First-principles data

We ran RPA@r2SCAN on Nb₃Rh [P4/mmm, tetragonal] and found that its relative energy vs. the Pm3̄n polymorph is 50.36 meV atom⁻¹.